Calculated properties

cluster of 5 Rh atoms on TiN(111) where the next N layer is replaced in full by NH, most favorable lying-down configuration
functional: r2SCAN+rVV10
remark: a lower flat form between the capping groups may have been missed; an idealized termination
closest Rh···Rh contact within the cluster: 2.33 Å
closest contact with a surface H atom: 2.13 Å
net Bader charge of the cluster: -0.30 e
m$_{s}$ of the cluster (Hirshfeld, net): 6.0 Bohr magnetons
cluster–support adhesion energy, E$_{adh}$ (gas-phase cluster fixed in the adsorbed geometry as reference, positive for binding): 2.06 eV

an isolated pair of neutral He and Mo atoms, lowest electronic state found, relative to the separate atoms
functional: scalar-relativistic ωB97M-V
remark: not checked against measurements
energy relative to the separated atoms at R = 0.07 Å: 9956.1 eV
energy relative to the separated atoms at R = 0.1 Å: 5812.8 eV
energy relative to the separated atoms at R = 0.125 Å: 4023.2 eV
energy relative to the separated atoms at R = 0.15 Å: 2914.9 eV
energy relative to the separated atoms at R = 0.2 Å: 1698.9 eV
energy relative to the separated atoms at R = 0.25 Å: 1101.8 eV

water-induced silicon–nitrogen bond rupture in a cluster model of polysilazane or hydrogen-rich nitride, SiH(NH$_{2}$)$_{2}$-NHSiH$_{3}$, in aqueous media, neat H₂O, associative path, 3 added explicit H₂O
functional: DLPNO-CCSD(T)/CBS//B3LYP-D4 plus ωB97M-V/SMD solvation
remark: this method missed its lab check; the change with temperature is unreliable; ωB97M-V's Si-N barriers are far below those from measured etch rates
per-bond log10 TST rate (rate in s⁻¹) in water alone at T = 80 °C: -0.7
per-bond log10 TST rate (rate in s⁻¹) in water alone at T = 160 °C: 0.3

amorphous InGaZnO4 of low density (5.53 g/cm³), O atom (of a hydroxyl; neighbours Zn at 1.96 Å (which has 5 O), In at 2.12 Å (4 O); H at 0.967 Å; 0.97 Å from the defect) at interstitial H (charge -1; as a hydroxyl; nearest metals Zn at 2.4 Å, Ga at 2.5 Å, In at 2.5 Å, In at 2.8 Å and Ga at 3.2 Å)
functional: r2SCAN ΔSCF
remark: a learned potential made the glass; metals trap two of the electrons, and in HSE06 such forms are almost never as stable as charge +1; includes a lasting rearrangement of the glass; without the cell's charged background, about 0.2 eV higher per unit of positive charge
O 1s core-level shift (CLS) from the mean O binding energy in the pristine film: 0.99 eV

gaseous VCl3(OEt)⁺, singlet, cation of: trichloro(ethoxo)vanadium
functional: ωB97X-D3(BJ)
V partial atomic charge (Hirshfeld): 0.53 e
partial charge per Cl atom (Hirshfeld): 0.07 e
Hirshfeld group charge q(OEt): 0.25 e

elemental silicon (Si) (Fd$\bar{3}$m, cubic), substitutional Ga on the Si site at the 90° Shockley partial dislocation, Burgers vector 1/6⟨112⟩, line along ⟨110⟩, glide plane (111), core structure: glide set, with the single-period reconstruction, one defect per 15.4 Å of line
functional: HSE06 on r2SCAN geometries
remark: the same calculation in r2SCAN missed its lab check
dislocation binding energy for a Fermi level 0.1 eV above the valence band maximum, positive if attractive: 0.47 eV
dislocation binding energy for a Fermi level 0.98 eV above the valence band maximum, positive if attractive: 0.39 eV

SiBr$_{3}$Cl* → SiBr$_{2}$Cl* + Br* on the Si-terminated TaSi$_{2}$(10$\bar{1}$2) surface
functional: rev-vdW-DF2
remark: this method missed its lab check
activation energy from the adsorbed reactant: 0.32 eV
TS energy vs. gas-phase reactant: -0.19 eV

pristine RuO$_{2}$(110)
functional: RPBE on r2SCAN+rVV10 geometries
E$_{vac}$ − E$_{F}$: 5.37 eV

ZrO$_{2}$ in the amorphous state, reaction Zr-O + NH3 → Zr-NH2 + H-O of one molecule with one Zr-O bond, at the transition state for one representative 2.05 Å Zr–O bond, attacked Zr coordinated by 7 O, leaving O by 3 Zr at 98° and 140° to that bond
functional: r2SCAN+rVV10
remark: a learned potential made the glass; other bonds change too; the attacked bond doesn't fully break
imaginary-mode wavenumber with the rest of the host held rigid: 1233 cm-1
internuclear distance r between the attacked zirconium and the leaving oxygen: 2.15 Å
distance of the molecule's nitrogen atom from the attacked zirconium atom: 2.53 Å
d(N_molecule–H_transferred): 1.33 Å
O···H distance (leaving atom to transferred atom): 1.23 Å

H$_{2}$O on the α-cristobalite SiO$_{2}$(101) facet with 4.9 Si–H bonds per nm², undissociated, 0.61 molecules/nm²
functional: CCSD(T)-corrected RPA+rSE//r2SCAN+rVV10
remark: not checked against measurements
adsorbate binding energy E$_{b}$ (more negative = stronger binding): -0.22 eV

C at the (11-23)[1-100] symmetric tilt grain boundary in hcp Ru, interstitial, 3.63 solute atoms per nm²
functional: PBEsol + Landauer transport
remark: the same calculation in r2SCAN missed its lab check on pure metals' clean boundaries; may not be converged
segregation-induced change in GB specific resistance: -0.040 fΩ m²
specific resistance: 0.607 fΩ m²
mean electron reflectivity: 51.3 %
area-normalized Landauer conductance: 0.8441 ×10¹⁵ S/m²

CsCl-type IrAl(110) + 1 adsorbed Ir atom per cell, surface cell area 101 Å²
functional: PBEsol + Boltzmann transport
remark: the same calculation in r2SCAN missed its lab check on pure metals; a wider cell would probably scatter more
surface diffuseness 1 − p (0 = fully specular): 0.298
direction-averaged (ρ − ρ$_{bulk}$)·d per surface of a thick film: 12.16 μΩ cm nm
thickness-normalised excess resistivity Δρ·d for one surface of a thick film, current in the [001] direction: 5.21 μΩ cm nm
thickness-normalised excess resistivity Δρ·d for one surface of a thick film, current in the [1$\bar{1}$0] direction: 18.90 μΩ cm nm
σ$_{diff}$ per defect: 6.7 Å²
excess ρ·t over the clean surface for a normalized defect density of 1 nm⁻²: 2.73 μΩ cm nm